Simulation summary

Task: estimate the r2SCAN result for neutral Ru(Y) in Y2RuNi3Ga4 (P-4m2) (30-atom cell).
Answer: average outward displacement of the defect's nearest neighbors -0.047 angstrom and maximum host-atom displacement 0.417 angstrom

Task: estimate the r2SCAN result for a neutral Cu vacancy (site 1 of 2) in Cu2In2SiS6 (Cc) (44-atom cell).
Answer: average outward displacement of the defect's nearest neighbors 0.220 angstrom and maximum host-atom displacement 0.557 angstrom

Task: estimate the r2SCAN result for neutral V(Ca) in BaCaBiBr (R-3m) (32-atom cell).
Answer: average outward displacement of the defect's nearest neighbors 0.110 angstrom and maximum host-atom displacement 0.168 angstrom

Q: What does r2SCAN give for neutral V(Ti) (11-fold site) in Ti6ZnTe2 (P-62m) (27-atom cell)?
A: The average outward displacement of the defect's nearest neighbors is -0.022 angstrom and the maximum host-atom displacement is 0.089 angstrom.